Calculated properties

near-interface H_i at the GaN(11̄00)/Si₃N₄ interface, 1.3 Å into the amorphous Si3N4 from interface 2, bonded to 1 N at charge +1, bonded to 1 Si at charge -1, Fermi level at the VBM of GaN, against H2 molecules; HISS (remark: one site in one model; its depth differs with its charge; not checked against measurements); formation energy (charge +1): -3.71 eV
wurtzite AlN in P6₃mc, Ti_Al, charge -1, spin 1, about C3v symmetry, nucleus: Ti with 4 N at 2.07 to 2.22 Å, part of the defect and with the most spin; DD-PBE0 on HSE06 geometries (remark: not checked against measurements); quadrupole coupling eQVzz/h of ⁴⁷Ti: 4.12 MHz
near-interface H_i at the GaAs(110)/HfO₂ interface, 6.2 Å into the GaAs from interface 2, the lower (110) face of GaAs against HfO2, bonded to 1 As + 1 Ga at charge +1, bonded to 1 Ga at charge -1; HISS (remark: one site in one model; its depth differs with its charge; the same calculation in HSE06 missed its lab check); transition level above valence band of GaAs (+1/-1): 1.03 eV
borosilicate glass (BSG) with 4 B atoms per 15 Si atoms (Si₃₀B₈O₇₂ cell), reaction B-O + HCl → B-Cl + H-O of one molecule with one B-O bond, at one 1.37 Å bond between the attacked B (bonded to 3 O) and the leaving O (bonded to 1 B and 1 Si, bond angle 130°), selected for its low transition state; r2SCAN on r2SCAN+rVV10 geometries (remark: the same calculation in r2SCAN+rVV10 missed its lab check on reaction energies; the glass is a bond-switching model; the attacked bond doesn't fully break); reaction energy (from the free gas and the empty glass, negative if favourable): 0.35 eV